An O atom (bonded to 4 Zn; 3.21 Å from the defect) at an O vacancy holding two H (charge +2; as one H on metal and a hydroxyl; the missing O was bonded to 1 Ga and 3 Zn; nearest metals Ga at 1.8 Å, Zn at 1.9 Å, Zn at 2.5 Å, Ga at 3.2 Å and Zn at 3.2 Å) in a-GaZnO (Ga:Zn = 1:5) was studied in r²SCAN (remark: not checked against measurements; a learned potential made the glass; without the cell's charged background, about 0.2 eV higher per unit of positive charge; with the core hole its sign may differ), where its initial-state chemical shift of the O 1s binding energy from its mean in the defect-free film equals 0.02 eV and its initial-state oxygen 1s core-electron binding energy minus that of the same atom without the defect equals 0.18 eV.